Computed values

r²SCAN+rVV10 gives the reaction Sr-O + NH3 → Sr-NH2 + H-O of one molecule with one Sr-O bond in non-crystalline SrTiO3 (transition state, typical 2.5 Å bond, attacked Sr [8 O], leaving O [1 Ti, 3 Sr, 94°, 106° and 114° to the bond]) (remark: a learned potential made the glass; other bonds change too) an imaginary frequency (rest of the glass fixed) of 102 1/cm, a Sr–O distance for the scissile bond (attacked to departing atom) of 2.91 angstrom, a distance of the molecule's nitrogen atom from the attacked strontium atom of 2.58 angstrom, a d(N_molecule–H_transferred) of 2.97 angstrom and an O···H distance (leaving atom to transferred atom) of 0.98 angstrom.

DFT-r2SCAN gives an In atom (bonded to 6 O; 3.30 Å from the defect) at interstitial H (charge -1; as H on metal; nearest metals In at 1.8 Å, In at 2.0 Å, In at 2.9 Å, In at 3.1 Å and In at 3.1 Å) in amorphous In2O3 (remark: such values missed their lab check, which had only other elements; a learned potential made the glass; usually not the lowest form at this charge; includes a lasting rearrangement of the glass) a ¹¹⁵In NQCC (C_Q) of 167 MHz and a η (EFG) of 0.86.

LAK on r²SCAN geometries gives an In atom (neighbours O at 2.08, 2.11, 2.15, 2.17 and 2.20 Å; nearest metal Zn at 3.12 Å; 2.37 Å from the defect) at an O vacancy with one H 3.1 Å away (charge 0; as H on metal; the missing O was bonded to 1 In, 1 Ga and 2 Zn; the metals nearest to the vacant site are Zn at 1.9 Å, In at 2.2 Å, In at 2.4 Å, Ga at 2.7 Å and Ga at 3.4 Å) in amorphous In-Ga-Zn oxide (In:Ga:Zn = 4:2:3) (remark: a learned potential made the glass; it may ionize in a larger cell; this form is never the stable one in HSE06) an atomic s spin population ρs in the PAW sphere of 0.005 electrons, a p-orbital spin population in the atom's PAW sphere of 0.000 electrons and a d-projected spin population within the atomic PAW sphere of 0.001 electrons.

LDA on r²SCAN+rVV10 geometries predicts that a substrate-free Hf0.5Zr0.5O2 film 3 cation layers thick, cut parallel to the (101) plane of the tetragonal P42/nmc crystal (orientation referred to a 3.6 Å × 3.6 Å × 5.2 Å cell, cation planes alternately Hf and Zr, 4 surface O per 45 Å² on each face replaced with 2 F apiece) (remark: not checked against measurements; it may have no barrier to the lower form; only metastable) has a specific surface energy (mean of both faces, relative to the crystal and free HF and H2O at 0 K) of -0.9 J/m2, an E_rel w.r.t. bulk monoclinic P21/c, HF(g) and H2O(g) at 0 K of -315.7 meV per cation and an absolute vacuum-level difference between the two surfaces of 0.05 eV.

PBEsol ΔSCF on r²SCAN+rVV10 geometries gives a surface O atom (bonded to 3 Hf, and to Hf of the adsorbate; 1.2 Å below the adsorbate-free surface's top heavy atom) beside the adsorbed product of the step O-Hf(NEtMe)3* + O → O-Hf(NEtMe)2(NMeCHMe)* + OH (earlier: Hf(NEtMe)4 binds at O-H and loses NEtMe as HNEtMe) on hydroxylated monoclinic HfO2(-111) surface (2.3 terminal OH/nm², 2.3 bridging OH/nm²) (θ = 0.76 nm⁻²) (remark: its lab check passed, but had no case like this; the product may have lower forms) an O 1s core ionization energy (relative to the vacuum level of the surface with no adsorbate, calibrated using one experimental peak) of 535.23 eV and an O 1s BE shift from the substrate signal of -0.12 eV.

PBEsol on r²SCAN+rVV10 geometries gives an unsupported (-111) nanosheet comprising 6 cationic layers of m-HfO2 (P21/c) (no surface passivation, Mg incorporated on Hf sites of the second cation layer from the top, 1 per 44 Å² cell along with 1 oxygen vacancy) (remark: not checked against measurements; includes a move of the O vacancy to the surface) a magnesium dissolution energy (rock-salt MgO in, monoclinic HfO2 out) of 1.297 eV per Mg and a doping-induced change in the vacuum level difference (dopant-side surface minus opposite surface) of -0.71 eV.

DFT-r2SCAN predicts that Ni at the coincidence interface of Ir(111) with Ta-terminated WC-type TaN(0001) (one solute atom per 1.02 nm², matched at 16:13 surface cells, rotated by 13.9°, TaN strained by 2.7% and 2.7%) (remark: not checked against measurements; an idealized interface, with no sites tried inside the TaN) has an energy change on moving the solute from a substitutional site in bulk Ir to the most stable segregation site of -0.31 eV.

DFT-r2SCAN predicts that the point defect B_{i} in tantalum metal in P42/mnm (ground-state configuration, B adjacent to 7 Ta) has a minimum B-Ta distance of 2.10 angstrom and a distance from B to the nearest ideal Ta lattice site of 1.65 angstrom.

DD-PBE0 on HSE06 geometries predicts that Ir on Al's site in wurtzite AlN in P63mc (charge 0, spin 1, about C3v symmetry, nucleus: Al with 4 N at 1.88 to 1.91 Å, 2.96 Å from the atom with the most spin, mean of 3 alike) has a ²⁷Al CQ of -2.45 MHz and an integrated spin magnetization in the atom's Voronoi volume of 0.002 electrons.

rev-vdW-DF2 gives O/Rh(211) (EtCp precoverage 1.7 nm⁻²) (slab area 1.78 × 10⁻¹⁴ cm² per cell) (remark: this method missed its lab check on clean surfaces; the clean surface's cell may differ in width) a ΔE_ads relative to the clean surface (positive = weaker adsorption) of -0.16 eV.

ωB97M-V//ωB97X-D3(BJ) predicts that the metathesis reaction ZrCl4 + Zn(C2H5)2 → Zr(C2H5)Cl3 + Zn(C2H5)Cl in the gas phase (remark: not checked against measurements) has a ΔG of reaction at 100 °C and 1 bar of 10.4 kJ mol⁻¹, a ΔG of reaction at 200 °C and 1 bar of 8.7 kJ mol⁻¹, a ΔG of reaction at 300 °C and 1 bar of 7.0 kJ mol⁻¹ and a ΔG of reaction at 400 °C and 1 bar of 5.2 kJ mol⁻¹.

r²SCAN on HSE06 geometries predicts that the (C_{O} + F_{O}) complex in corundum (aluminum oxide) (charge 0, spin 1/2, about C1 symmetry, nucleus: Al with 4 O at 1.79 to 1.98 Å and 1 C at 1.93 Å, 1.93 Å from the atom with the most spin) has a ²⁷Al CQ of -13.9 MHz and an integrated spin magnetization in the atom's Voronoi volume of 0.017 electrons.

DFT-PBEsol predicts that the band of the S-H stretch of weakly hydrogen-bonded SH2 bonded to Zn (the 2nd highest in wavenumber of 3 such; one mode per cell) at the reacting site before the step S-H* + SiMe3(NMe2) → S-SiMe3* + HNMe2 on mixed adlayer of H2S, SH and H on sphalerite-structure ZnS(110), formed by adsorbing one molecule per top-layer Zn and dissociating a third of the molecules (computational cell 1.2 nm² in area) (remark: not checked against measurements; rough, from few k-points) has an IIR per cell (in-plane, x + y) of 1400 km/mol.

ωB97M-V with measured sublimation enthalpies and rev-vdW-DF2's formation energy of the solid predicts that the reaction WOCl4(g) + 3 SiH3N(CH3)2(g) → WSi2(s) + SiCl4(g) + 2 CH3NCH2(g) + HCN(g) + CO(g) + 8 H2(g) (remark: this method missed its lab check) has an enthalpy of reaction at 298 K of 1.97 eV.

r²SCAN+rVV10 gives a supported W_3 cluster on bare IrO2(110) (most stable isomer lying flat on the surface) (remark: may include a change of the surface itself; the thin slab distorts) a shortest W-W distance in the cluster of 2.31 angstrom, a closest contact with a surface O atom of 1.95 angstrom, a Σq_Bader over the cluster atoms of 3.61 e, a net Hirshfeld spin moment of the cluster of 1.7 Bohr magnetons and an adhesion energy relative to the free cluster frozen in its supported geometry (positive = bound) of 15.60 eV.

rev-vdW-DF2//r²SCAN+rVV10 gives atomic N on NH2/NH-covered β-Si3N4(10-10) (4.5 and 4.5 per square nanometre, respectively) (coverage 0.76 per nm², reacted: N2H2 (with NH2 from the surface, on Si)) (remark: not checked against measurements; other products may be lower) a reactive adsorption energy relative to the gas-phase molecule (negative = exothermic) of -2.87 eV.

LAK on r²SCAN geometries gives a Zn atom (bonded to 4 O; 2.61 Å from the defect) at an O vacancy (charge +2; the missing O was bonded to 1 In and 2 Zn; nearest metals Zn at 1.9 Å, Zn at 2.2 Å, Zn at 2.6 Å, In at 3.0 Å and In at 3.4 Å) in a-In–Ga–Zn–O with cation ratio In:Ga:Zn = 1:1:4 (remark: such values missed their lab check; a learned potential made the glass) a C_Q(⁶⁷Zn) of -13.7 MHz.

optB88-vdW//rev-vdW-DF2 gives SiBr2CH3 adsorbed on Si-terminated Mo5Si3(110) (remark: the same calculation in rev-vdW-DF2 missed its lab check) a ΔE_form (ref. CH4(g), SiH4(g), HBr(g), H2(g)) of -2.65 eV.

harmonic transition-state theory on r²SCAN+rVV10//rev-vdW-DF2 predicts that the reaction Ir(acac)(CO)2* → Ir(CH3C(O)CC(CH3)O)(CO)2* + H* on Ir(111) precovered with 15.5 Zn per nm² (1.61 nm² cell, acac: acetylacetonate) (remark: the same calculation in rev-vdW-DF2 missed its lab check on clean surfaces' barriers; may be too fast, as any rise to the separated fragments isn't counted) has a log10 of the forward rate constant in s⁻¹ at 200 °C of -14.0, a log10 of the forward rate constant in s⁻¹ at 300 °C of -9.5, a log10 of the forward rate constant in s⁻¹ at 400 °C of -6.2 and a log10 of the reaction probability per gas-surface collision at 300 °C of -17.7.

rev-vdW-DF2 predicts that the reaction SiH3Cl* → SiH2Cl* + H* on Si-terminated PtSi(011) (axes b < a < c) precovered with 3.8 CH2CHCH2 per nm² (slab area 1.58 × 10⁻¹⁴ cm² per cell) (remark: this method missed its lab check on clean surfaces' barriers) has an activation energy from the adsorbed reactant of 0.81 eV, an Ea,rev (from separately adsorbed products) of 1.35 eV and an ETS relative to the gas-phase reactant of 0.46 eV.

DFT-r2SCAN predicts that the (Mg_{Si} + Li_{i}) complex in alpha-quartz silicon dioxide (charge state -1) (remark: such values missed their lab check) has an initial-state Si 2p core-level shift ΔEB with respect to the perfect crystal for the atom at 4.0 Å from the defect centre of -0.04 eV and an initial-state Si 2p core-level shift ΔEB with respect to the perfect crystal for the atom at 4.1 Å from the defect centre of -0.30 eV.

DFT-HSE06 predicts that arsenic-substituted GaN in the wurtzite structure at an anion-site concentration of 4.17% (fully relaxed Ga48N46As2 supercell) (remark: not checked against measurements) has a cell length a of 3.218 angstrom and a unit-cell parameter c of 5.231 angstrom.

DFT-r2SCAN gives an In atom (bonded to 4 O and 1 H; to 5 O without the defect; 1.82 Å from the defect) at an O vacancy with one H 2.2 Å away (charge -1; as H on metal; the missing O was bonded to 2 In and 1 Zn; the metals nearest to the vacant site are Zn at 1.7 Å, In at 2.0 Å, In at 2.4 Å, Zn at 2.9 Å and Ga at 3.5 Å) in a-In–Ga–Zn–O with cation ratio In:Ga:Zn = 2:1:2 (remark: such values missed their lab check, which had only other elements; a learned potential made the glass; metals trap two of the electrons, and in HSE06 such forms are almost never as stable as charge +1) a ¹¹⁵In NQCC (C_Q) of 266 MHz and a η (EFG) of 0.77.

DFT-r2SCAN gives a Ga atom (bonded to 6 O; 2.43 Å from the defect) at interstitial H (charge +1; as a hydroxyl; nearest metals Ga at 2.4 Å, Ga at 2.4 Å, Ga at 2.5 Å, Ga at 2.5 Å and Ga at 2.6 Å) in amorphous Ga2O3 (a-Ga2O3) (remark: not checked against measurements; a learned potential made the glass; without the cell's charged background, about 0.2 eV higher per unit of positive charge; with the core hole its sign may differ) an initial-state ΔBE(Ga 1s) vs. the Ga mean in the defect-free film of -0.21 eV and an initial-state gallium 1s core-electron binding energy minus that of the same atom without the defect of 0.39 eV.

RPBE predicts that Ru at the coincidence interface of Ir(111) with bcc Ta(110) (areal solute density 1/0.77 nm⁻², commensurate 6:5 surface cells, θ = 19.5°, ε(Ta) = 0.8%, -1.3%) (remark: not checked against measurements; an idealized interface, with no sites tried inside the Ta) has an energy change on moving the solute from a substitutional site in bulk Ir to the most stable segregation site of 0.03 eV.

r²SCAN+rVV10 on r²SCAN geometries gives one impact of a neutral 50 eV Ar atom on bare TiN(100) slab (incident at 30° from the normal, on a line that passes 0.06 Å from N at the top and 1.98 Å from Ti 0.2 Å below the top, slab at 0 K) (remark: not checked against measurements; one trajectory, not a mean) a net energy change of the relaxed slab plus any departed species at rest, relative to the pristine slab and the free projectile of 4.81 eV.

r²SCAN+rVV10//rev-vdW-DF2 predicts that CH3 on CH3-precovered (6.6 nm⁻²) Al/Co-terminated CoAl(110) (slab area 0.91 × 10⁻¹⁴ cm² per cell) (remark: the same calculation in rev-vdW-DF2 missed its lab check on clean surfaces; the slab's lower magnetic state isn't used) has an energy of adsorption (negative = exothermic) of -1.35 eV and a ΔE_ads relative to the clean surface (positive = weaker adsorption) of 0.96 eV.

DFT-r2SCAN gives an O atom (bonded to 2 In and 1 Ga; 3.08 Å from the defect) at interstitial H (charge -1; as a hydroxyl; nearest metals Ga at 2.4 Å, In at 2.6 Å, Ga at 2.8 Å, In at 3.0 Å and In at 3.1 Å) in non-crystalline In-Ga oxide of metal composition In:Ga = 2:1 (remark: not checked against measurements; a learned potential made the glass; metals trap two of the electrons, and in HSE06 such forms are almost never as stable as charge +1; without the cell's charged background, about 0.2 eV higher per unit of positive charge; with the core hole its sign may differ) an initial-state ΔBE(O 1s) vs. the O mean in the defect-free film of -0.69 eV and an initial-state oxygen 1s core-electron binding energy minus that of the same atom without the defect of -0.09 eV.

binary-encounter-Bethe (BEB) theory on G0W0 levels//ωB97X-D3(BJ) gives gaseous AlH(NEtMe) (name: (ethylmethylamido)hydridoaluminium) (remark: this method missed its lab check) a total electron ionization (EI) cross-section maximum of 15.4 Å².

rev-vdW-DF2 gives two parallel MoGe2N4 layers in the registry midway between AbBcBbA BcCaCcB and AbBcBbA CaAbAaC (stacking sequence read from the bottom up, capital letters denote anions) (remark: not checked against measurements) an energy difference from the AbBcBbA BcCaCcB stacking of 14.12 meV per unit cell and a vdW gap d_vdW (atomic plane to atomic plane) of 2.991 angstrom.

RPBE on r²SCAN+rVV10 geometries predicts that FE Hf0.5Zr0.5O2(111) (Pca2_1) between (111)-oriented rhodium plates with no voltage across them (6 cation planes thick, ordered alloy, fcc Rh strained to fit the film, abrupt single-domain model, polarization counted from cubic fluorite, with 1/2 N added for each outermost cation at its top interface, at the bottom electrode) (remark: the same calculation in r2SCAN+rVV10 missed its lab check; includes any change in the interface's bonding) has a change in electron barrier height on polarisation reversal (pointing away from the electrode minus towards it) of -0.06 eV.

DFT-r2SCAN gives an O atom (bonded to 2 Ga and 1 Zn; 3.04 Å from the defect) at an O vacancy holding one H (charge -1; as H on metal; the missing O was bonded to 2 Ga and 1 Zn; nearest metals Ga at 1.4 Å, Ga at 2.0 Å, Zn at 2.0 Å, Ga at 3.3 Å and Ga at 3.5 Å) in non-crystalline Ga-Zn oxide of metal composition Ga:Zn = 1:1 (remark: not checked against measurements; a learned potential made the glass; metals trap two of the electrons; includes a lasting rearrangement of the glass; without the cell's charged background, about 0.2 eV higher per unit of positive charge; with the core hole its sign may differ) an initial-state ΔBE(O 1s) vs. the O mean in the defect-free film of -0.58 eV and an initial-state oxygen 1s core-electron binding energy minus that of the same atom without the defect of -0.05 eV.